With r2SCAN + T-matrix and Boltzmann transport, we obtain for Ta on Si's site in 4H-SiC (P63mc) (4H polytype, quasi-cubic (k) Si site, charge +1, no free-carrier scattering, 1e20 defects/cm³, 300 K, relaxation-time approximation) (remark: this method missed its lab check on dopants that give free carriers; the defect's scattering is probably a little low) a cut-off frequency below which phonon modes account for 50% of the lattice heat conduction of 5.5 THz and a phonon mean free path (MFP) at which cumulative κ reaches 50% of the total of 110 nm.